First-principles data

Calculations on Mg on the Mo site in double perovskite Sr2MgMoO6 (I4/m) with r2SCAN with HSE06 band edges (remark: further charges may be stable) yield a unpaired electrons (charge +1) of 3, a unpaired electrons (charge -2) of 2, a unpaired electrons (charge -3) of 1 and a unpaired electrons (charge -4) of 0.00.
Calculations on the N–vacancy pair moving on the As sublattice in GaAs (F-43m) (zinc-blende, 1- charge state) with r²SCAN (remark: The lowest form's or the saddle's largest moves, in the smaller cell and then in HSE06, add up to over 0.8 Å, so HSE06's value is less sure) yield a migration barrier (in all three dimensions) of 2.15 eV and a top of the highest hop in which the guest moves of 2.11 eV.